First-principles data

With PBE0-D3(BJ), we obtain for gaseous ReCp(CO)2(NCMe) (NCMe: acetonitrile) a shortest center-to-ligand Re-C distance of 1.891 Å, a maximum centre–ligand Re–C bond distance of 2.313 Å, a distance from the central Re to the ligand N atom of 2.013 Å, a q_IAO of the central Re of 0.61 e and a net Bader charge on the Re center of 1.26 e.

Calculations on the elementary step MoOBr₂* + * → MoBr₂* + O* on Mo(321) with harmonic transition-state theory on optB88-vdW//rev-vdW-DF2 (remark: the same calculation in rev-vdW-DF2 missed its lab check on barriers; further bonds break past the saddle) yield a log₁₀(k_−1/s⁻¹), reverse step, per site with θ = 1 for each reacting adsorbate, T = 300 °C of 5.6.

With r2SCAN+rVV10, we obtain for P42/nmc-phase ZrO₂ with 6.25% Si on the cation sublattice, dopants filling neighbouring cation planes one by one, the planes normal to the c axis of the polar phase (variable-cell relaxation to zero stress, Zr₃₀Si₂O₆₄ supercell) a density of 5.950 g/cm3 and an effective frequency of the polar phonons of 234 cm⁻¹.

With PBEsol + Landauer transport, we obtain for the CsCl-type RuAl(110) / one sheet of h-BN / CsCl-type RuAl(110) junction (listed from the bottom up, matched at 5:12:5 surface cells, strained by up to 1.4%, each crystal's close-packed rows turned from the last one's by 5° then 5°, taking the sheet's zigzag rows) (remark: the same calculation in r2SCAN missed its lab check on sharp joins of pure metals; an idealized interface; a layer is distorted or partly rebuilt; its magnetic state is unsure) a RA product of 5.11 fΩ m², an average probability of electron reflection of 87.5 % and an area-normalised Landauer conductance, G/A of 0.1711 ×10¹⁵ S/m².